CaAs [P-62m], (11-20) facet
functional: r²SCAN
specific surface energy: 0.75 J/m2

Lu5CdSc5SiO18 [Pc], (001) surface
functional: r²SCAN
remark: may be polar
specific surface energy: 1.18 J/m2